DFT results

Compound	Symmetry	Theory	Mean energy of the longitudinal polar phonons [meV]	Static permittivity behind the polarons
monoclinic NaAsS2	P21/c	r2SCAN+rVV10	34	8.9
monoclinic CsIn5S8	C2/m	r2SCAN+rVV10	25	21.6
tetragonal NdTeF	P4/nmm	r2SCAN+rVV10	30	17.2
trigonal elemental sulfur	P3221	r2SCAN+rVV10	24	5.6